Simulation summary

formula & symmetry & system & functional & remark & result \\
\hline
monoclinic HfO2 & P21/c & Mg on Hf's site next to Nb on Hf's site, charge -2, spin 1/2, about C1 symmetry, nucleus: Mg with 6 O at 2.05 to 2.28 Å, part of the defect, 3.78 Å from the atom with the most spin & DD-PBE0 on HSE06 geometries & - & ²⁵Mg quadrupolar coupling constant C$_Q$ -2.60 MHz; atomic spin population (Voronoi partitioning) 0.002 electrons \\
magnesium oxide & - & V$_{O}$–Na$_{Mg}$ pair, charge 0, spin 1/2, about C4v symmetry, nucleus: Mg with 5 O at 2.03 to 2.09 Å, with the most spin & PBEsol on HSE06 geometries & - & ²⁵Mg quadrupolar coupling constant C$_Q$ 5.10 MHz; atomic spin population (Voronoi partitioning) 0.148 electrons \\
4H-SiC & P63mc & Mg on Si's site next to Mg on Si's site, 4H polytype, charge +1, spin 5/2, on the hexagonal site of Si and the quasi-cubic site of Si, about Cs symmetry, nucleus: Mg with 4 C at 2.08 to 2.13 Å, part of the defect, 2.08 Å from the atom with the most spin, mean of 2 alike & DD-PBE0 on HSE06 geometries & - & ²⁵Mg quadrupolar coupling constant C$_Q$ -5.95 MHz; atomic spin population (Voronoi partitioning) 0.131 electrons \\
BN & F-43m & Mg on B's site, charge +1, spin 1, about C3v symmetry, nucleus: Mg with 4 N at 1.82 to 1.85 Å, part of the defect, 1.85 Å from the atom with the most spin & hybrid DFT (HSE06) & probably depends on the cell's size & ²⁵Mg quadrupolar coupling constant C$_Q$ -14.5 MHz; EFG asymmetry (V$_{xx}$ − V$_{yy}$)/V$_{zz}$ 0.00; atomic spin population (Voronoi partitioning) 0.043 electrons; atomic s spin population ρ$_s$ (PAW sphere) -0.009 electrons; local p-channel spin population (PAW-sphere projection) 0.029 electrons; N$_d$↑ − N$_d$↓ in the atom's PAW sphere 0.019 electrons \\